{"compound": "gaseous CF2ICF2I", "system": "name: tetrafluoro-1,2-diiodoethane", "method": "binary-encounter-Bethe (BEB) theory on Hartree-Fock orbitals with an ωB97M-V threshold", "remark": "not checked against measurements", "peak total electron-impact ionisation cross-section [Å²]": 15.2, "peak position of the electron-impact ionization cross section [eV]": 80}
{"compound": "CoSi₂(111) (bare, Si-Co-Si termination)", "system": "surface Si atom (bonded to 3 Co and 3 Si, and to S of the adsorbate; level with the adsorbate-free surface's top heavy atom) beside reacted H2S (split into SH (on Co and Si) and H (on Co)), adsorption density 0.91 nm⁻²", "method": "RPBE ΔSCF on r2SCAN+rVV10 geometries", "remark": "its lab check passed, but had no case like this; other products may be lower", "Si 2p3/2 XPS peak position on a Fermi-referenced binding-energy scale calibrated with one measured line [eV]": 99.47, "Si 2p3/2 chemical shift referenced to the substrate's own Si 2p3/2 line [eV]": -0.02}
{"compound": "gaseous ReOCl2", "system": "name: dichlorooxorhenium", "method": "CCSD(T)//ωB97X-D3(BJ)", "remark": "not checked against measurements; a ground state's spin is unsure", "IP_ad [eV]": 9.09}
{"compound": "aqueous cleavage of the Sn-O bond of Sn(CH3)(OH)2-OSn(OH)2CH3 (a cluster model of a tin-oxo resist) by HF2⁻", "system": "3 added explicit waters, c(etchant) = 1 mol/L, via initial addition of the new group to the metal", "method": "PBE0-D3(BJ)/SMD//B3LYP-D4", "remark": "this method missed its lab check; includes the metal's uptake of water; the metal may hold too few waters; forms with a further bridge, which can be much lower, were left out", "Gibbs free energy change at 25 °C on going from the separated reactants to transition state 4 (breaking of the Sn-O bond) [kJ mol⁻¹]": -11.2, "relative Gibbs energy of the post-reaction complex (25 °C, separated reactants as zero) [kJ mol⁻¹]": -35.8}
{"compound": "amorphous-phase SiO₂, θ(F) = 4.1 nm⁻²", "system": "ligand transfer F* + AlCl(CH3)2 → Cl* + AlF(CH3)2, which hands Cl to a top Si atom (originally bonded to 3 O and 1 F), cell area 1.45 nm²", "method": "r2SCAN+rVV10", "remark": "one patch of a glass that a learned potential made", "r(Cl–Si) for the newly formed bond, product [Å]": 2.01}
{"compound": "LaOs4B4", "space_group": "P42/n", "system": "r2SCAN structure", "method": "LAK + Boltzmann transport with a constant mean free path", "remark": "the same calculation in r2SCAN missed its lab check", "ordinary Hall effect (OHE) coefficient in a weak a-axis magnetic field at 295 K (negative for electrons) [×10⁻¹⁰ m³/C]": 4.39, "low-field ordinary Hall coefficient RH at 295 K for B ∥ c [×10⁻¹⁰ m³/C]": 3.06, "ordinary ⟨RH⟩ (295 K, B → 0, orientation average) [×10⁻¹⁰ m³/C]": 3.95}
{"compound": "an isolated pair of neutral Ta atoms", "system": "lowest electronic state found, relative to the separate atoms", "method": "scalar-relativistic PBE0", "remark": "not checked against measurements", "interatomic potential at 0.4 Å [eV]": 10111.7, "interatomic potential at 0.45 Å [eV]": 7047.1, "interatomic potential at 0.5 Å [eV]": 4955.9, "interatomic potential at 0.6 Å [eV]": 2515.7, "interatomic potential at 0.7 Å [eV]": 1342.9, "interatomic potential at 0.8 Å [eV]": 753.4}
{"compound": "the gas-phase dissociative electron attachment e⁻ + SiF(NCO) → Si(NCO) + F⁻", "method": "B2GP-PLYP-D3(BJ)//ωB97X-D3(BJ)", "remark": "not checked against measurements", "thermochemical threshold Eth(0 K) [eV]": 2.92}
{"compound": "aqueous cleavage of the Si-O bond of Si(OH)2-O in the ring Si(OH)2O(Si(OH)2O) (a cluster model of strained SiO2) by OH⁻", "system": "extra explicit waters: 3, etchant: 1 M, mechanism: associative", "method": "B3LYP-D4/C-PCM", "remark": "this method missed its lab check", "ΔG at 25 °C from the lower to the upper of the two points defining the ωB97M-V barrier [kJ mol⁻¹]": 49.8}
{"compound": "gallium nitride", "space_group": "P6₃mc", "system": "I1-type BSF on (0001), free-hole density of 10×10²⁰ /cm³", "method": "r²SCAN", "remark": "not checked against measurements", "planar fault energy [mJ/m²]": 25.3}
{"compound": "amorphous HfO₂ with 6.7 OH/nm²", "system": "HfCl4 adsorbed on a full inhibitor layer of ethanethiol (bound by EtSH + OH* → C2H5S* + H2O; 3.3 per nm²), less one molecule per cell,, 1.19 nm² slab cell, gas phase at 10 Pa", "method": "transition-state theory on rev-vdW-DF2//r2SCAN+rVV10", "remark": "not checked against measurements; one patch of a glass that a learned potential made; with estimated vibrations", "log10(equilibrium coverage) of the molecularly adsorbed species at 250 °C, as a fraction of sites and with reactions neglected": 0.0}
{"compound": "AlMe3 adsorbed on bare Ge(100), with buckled dimers (p(2×2))", "system": "coverage 0.78 per nm², reacted: split into AlC2H6 (on Ge) and CH3 (on Ge), 1 Al-C bond opened", "method": "RPBE-D3//r2SCAN+rVV10", "remark": "the same calculation in r2SCAN+rVV10 missed its lab check; counts from the monomer, though the vapour can be largely dimers; other products may be lower", "reactive adsorption energy from the gas (negative if exothermic) [eV]": -1.48}
{"compound": "one manganese atom on an unsupported, defect-free monolayer of 1H-TaS₂", "system": "landing site, 48 atoms in the sheet supercell", "method": "rev-vdW-DF2", "work function of the face carrying the atom [eV]": 5.61}
{"compound": "amorphous indium gallium zinc oxide with an atomic ratio of In:Ga:Zn = 1:3:6", "system": "Ga atom (neighbours O at 1.85, 1.91 and 1.92 Å; nearest metal Ga at 3.11 Å; 1.71 Å from the defect) with the most spin in its sphere at an O vacancy (charge +1; the missing O was bonded to 1 In, 2 Ga and 1 Zn; nearest metals Ga at 1.7 Å, Zn at 2.2 Å, In at 2.6 Å, Ga at 2.8 Å and Ga at 3.1 Å)", "method": "LAK on r2SCAN geometries", "remark": "not checked against measurements; a learned potential made the glass; the isotropic part lacks core polarization; this form is never the stable one in HSE06", "⁶⁹Ga isotropic HFC constant [MHz]": 2383, "principal value of A(⁶⁹Ga) with the smallest magnitude [MHz]": 2317, "intermediate-magnitude principal value of the ⁶⁹Ga hyperfine tensor [MHz]": 2320, "largest-magnitude ⁶⁹Ga A-tensor principal component [MHz]": 2512}
{"compound": "bare Ru(0001) surface", "system": "reaction AlMe3 → C3H8Al* + H* (by C-H scission; AlMe3 = trimethylaluminium) at a full inhibitor layer of bis(dimethylamino)dimethylsilane (bound by SiMe2(NMe2)2 → SiC6H17N2* + ½ H2; 1.9 per nm²), supercell area of 1.57 nm²", "method": "r2SCAN+rVV10", "remark": "not checked against measurements; other bonds change too; the inhibitors move aside, over an unknown barrier", "reaction energy to the adsorbed products, relative to the separated reactants [eV]": -1.66}
{"compound": "bare W(110) surface", "system": "(cyclopentadienyl)tris(dimethylamido)hafnium adsorbed on a full inhibitor layer of HCOOH (bound by HCOOH → CHO2* + ½ H2; 7.4 per nm²), supercell area of 1.48 nm²", "method": "transition-state theory on optB88-vdW//r2SCAN+rVV10", "remark": "not checked against measurements; with estimated vibrations", "log10 k_des (k_des in s⁻¹) for desorption of the intact molecule at 150 °C": 11.2}
{"compound": "amorphous Ga₂O₃", "system": "Ga atom (bonded to 5 O; 3.94 Å from the defect) at interstitial H (charge -1; as a hydroxyl; nearest metals Ga at 2.5 Å, Ga at 2.6 Å, Ga at 2.6 Å, Ga at 2.7 Å and Ga at 3.0 Å)", "method": "LAK on r2SCAN geometries", "remark": "such values missed their lab check; a learned potential made the glass; metals trap two of the electrons, and in HSE06 such forms are almost never as stable as charge +1", "⁷¹Ga quadrupole coupling constant (C_Q) [MHz]": 15.3}
{"compound": "the reaction SiHI2* → SiHI* + I* on Si-terminated C54-TiSi2(111)", "method": "harmonic transition-state theory on rev-vdW-DF2", "remark": "this method missed its lab check on barriers", "log10(kf/s⁻¹) at 200 °C": 11.6, "log10(kf/s⁻¹) at 300 °C": 11.7, "log10(kf/s⁻¹) at 400 °C": 11.8, "base-10 logarithm of the per-site reverse rate constant in s⁻¹ at 300 °C and unit coverages": 9.4}
{"compound": "the aqueous cleavage of the Ge-H bond of Ge(SiH3)2(OH)-H (a cluster model of SiGe) by F⁻", "system": "3 further explicit waters, etchant at 1 mol/L, associative path", "method": "PBE0-D3(BJ)/SMD//B3LYP-D4", "remark": "this method missed its lab check; ωB97M-V's barriers for Ge and SiGe are far above those from measured etch rates", "activation free energy at 25 °C (largest rise from the reactants or any earlier minimum) [kJ mol⁻¹]": 137.5, "log10 of the pseudo-first-order Eyring rate constant per bond in s⁻¹ at 25 °C and 1 mol/L etchant": -11.3}
{"compound": "gaseous GaCl(NEt2)", "system": "name: chloro(diethylamido)gallium", "method": "ωB97M-V//ωB97X-D3(BJ)", "Ga(4s) character of the hole left by vertical ionisation [%]": 35, "Ga(4p) character of the hole left by vertical ionisation [%]": 25, "Cl(3p) character of the hole left by vertical ionisation [%]": 16, "N(2p) character of the hole left by vertical ionisation [%]": 9, "portion of the vertically ionised orbital falling outside the shells occupied in the free atoms [%]": 6, "RMS radius of the vertically ionized orbital [Å]": 1.9}
{"compound": "gaseous YCl2(SH)", "system": "name: dichloro(sulfanyl)yttrium", "method": "ωB97M-V without VV10//ωB97X-D3(BJ)", "remark": "not checked against measurements", "rotationally averaged electronic polarisability in the static limit [Å3]": 13.2}
{"compound": "low-density amorphous structure of InGaZnO₄ at 5.24 grams per cubic centimetre", "system": "Zn atom (neighbours O at 1.80, 1.89 and 2.10 Å; nearest metal Ga at 2.63 Å; 2.49 Å from the defect) at an O vacancy (charge +2; the missing O was bonded to 2 Ga and 2 Zn; nearest metals Zn at 1.8 Å, Zn at 2.5 Å, Ga at 2.5 Å, Ga at 2.6 Å and Zn at 3.5 Å)", "method": "LAK on r2SCAN geometries", "remark": "such values missed their lab check; a learned potential made the glass; includes a lasting rearrangement of the glass; the sign means little, as η is near 1", "⁶⁷Zn quadrupole coupling C_Q (eQV_zz/h) [MHz]": -47.9, "EFG asymmetry parameter η": 0.92}
{"compound": "mono-H-terminated Si(111), one H per top-layer Si", "system": "etch step (*Si)GeH2F + HF(g) → *SiH + GeH2F2(g) (HF breaking the last Ge-Si back bond), cell area 1.15 nm²", "method": "transition-state theory on rev-vdW-DF2//r2SCAN+rVV10", "remark": "r2SCAN+rVV10 missed its lab check on barriers", "common logarithm of the reaction frequency per free site in s⁻¹ at 25 °C, gas supplied at 1 Torr": -18.7, "common logarithm of the reaction frequency per free site in s⁻¹ at 250 °C, gas supplied at 1 Torr": -9.6, "common logarithm of the reaction frequency per free site in s⁻¹ at 600 °C, gas supplied at 1 Torr": -4.6, "log10 of the rate constant (s⁻¹) from the adsorbed state at 25 °C": -14.8, "log10 of the rate constant (s⁻¹) from the adsorbed state at 250 °C": -3.3, "log10 of the rate constant (s⁻¹) from the adsorbed state at 600 °C": 2.8}
{"compound": "pristine Mo(110)", "system": "surface Mo atom (bonded to 10 Mo, and to N of the adsorbate; 0.1 Å above the adsorbate-free surface's top heavy atom) beside reacted SiMe3(NMe2) (split into C4H12NSi (on Mo) and CH3 (on Mo)), adsorption density 0.89 nm⁻²", "method": "PBEsol ΔSCF on r2SCAN+rVV10 geometries", "remark": "its lab check passed, but had no case like this; other products may be lower", "Mo 3d5/2 XPS peak position on a Fermi-referenced binding-energy scale calibrated with one measured line [eV]": 227.77, "Mo 3d5/2 chemical shift referenced to the substrate's own Mo 3d5/2 line [eV]": -0.12}